Computed values

Pb2ZrTaO6 in P4/mmm by MACE-MPA-0 (machine-learned potential) → lowest zone-centre optic mode frequency (negative when imaginary) -111.2 cm⁻¹